First-principles data

interstitial H in loosely packed, low-density amorphous InGaZnO₄ (5.24 g/cm³); HSE06 + transition-state theory with r²SCAN prefactors (remark: a learned potential made the glass; the activation energy is too high, to judge by measurements); standard deviation over samples of the activation energy of the defect's diffusivity (charge +1, 100 to 400 °C) 0.19 eV
amorphous SiO2 with 4.1 OH per nm², reaction O-H* + Ti(NMe2)4 → O-Ti(NMe2)3* + HNMe2 (Ti(NMe2)4 = tetrakis(dimethylamido)titanium), 1.45 nm² cell; optB88-vdW//r²SCAN+rVV10 (remark: not checked against measurements; one patch of a glass that a learned potential made; the slab has a lower form); reaction energy (from the separated reactants to the adsorbed products) -1.69 eV; reaction energy (from the separated reactants to the separated products) -1.51 eV; desorption energy of the gaseous product 0.17 eV